DFT results

With GAM, we obtain for Zn3Pt6CoNi2 (C2/m) (on the lattice of Mg3Pt6CoNi2) (remark: doubtful: it relaxed to a cell whose proportions differ from the given one's by over 8%) a net magnetic moment μ of 0.38 Bohr magnetons per atom.
With PBEsol, we obtain for Ag1 Co1 Te4 (#10) (pressure: 1 GPa) a calculated bandgap of 0.00 eV.
Calculations on GaAlB3N5 (R3m) (at 10 GPa) with HSE06 yield a V/N of 7.5 Å³ per atom.
Calculations on Au3 Zn1 (#139) with PBEsol (remark: without LO-TO splitting) yield a maximum zone-center phonon frequency (no LO-TO splitting) of 149 cm^-1.
Calculations on Al1 As2 In3 Sb2 (#35) (under uniaxial strain of -1% in the [010] direction) with HSE06 (remark: without LO-TO splitting) yield a maximum zone-center phonon frequency (no LO-TO splitting) of 314 cm^-1.
With r2SCAN, we obtain for As1 In2 P1 (#156) a V/N of 27.1 Å³ per atom.
Calculations on Sn5Pb2Si3 (R3m) (on the lattice of Sn5Ge2Si3) with PBEsol (remark: without LO-TO splitting) yield a maximum zone-center phonon frequency (no LO-TO splitting) of 376 cm^-1.
With HSE06, we obtain for Hf1 N2 Ta2 Ti1 (#6) a ΔH_f of -1.20 eV per atom.
Calculations on C2 Nb2 Ti1 (#71) with BEEF-vdW yield a ΔH_f of -0.65 eV per atom.
With optB86b-vdW, we obtain for Al2 Mg2 S3 Te2 (#164) ((0001) plane strained biaxially by -0.8%) an E_strained − E_unstrained of 1.126 meV atom⁻¹ and an average in-plane normal stress (+ tensile, − compressive) of -0.913 GPa.
With HSE06, we obtain for molybdenum mononitride (#194) (remark: without LO-TO splitting) a maximum zone-center phonon frequency (no LO-TO splitting) of 632 cm^-1.
With HSE06+D3, we obtain for 1T-hafnium diselenide (sheared by +3% between the [1-100] and [0001] axes) an average nearest-neighbour interatomic distance of 2.659 Å, a smallest first-neighbour distance of selenium of 2.659 Å and a longest Se–neighbour distance in the first coordination sphere of 2.661 Å.